* theta-Al2O3, Mg–Ga defect pair (Mg_Al–Ga_Al), q = 0, S = 1/2, 4-fold and 6-fold coordinated Al sites with mean O–Al distances of 1.77 and 1.93 Å, approximate C1 symmetry: PBEsol on HSE06 geometries (remark: HSE06, which gave the structure, may spread the hole too far) net spin on all the Al atoms -0.01 electrons, net spin on all the Ga atoms 0.00 electrons, net spin on all the Mg atoms 0.00 electrons, net spin on all the O atoms 1.01 electrons